Computed values

Within rev-vdW-DF2, a single Ir adatom on Si(111), with one CH3 on each top Si atom (without surface reaction) (remark: the same calculation in r2SCAN+rVV10 missed its lab check; may include a change of the surface itself; an atom lies within the surface; rests on an intact structure that is metastable against reacting with the surface) is found to have a binding energy against the free atom (positive if bound) of 3.89 eV.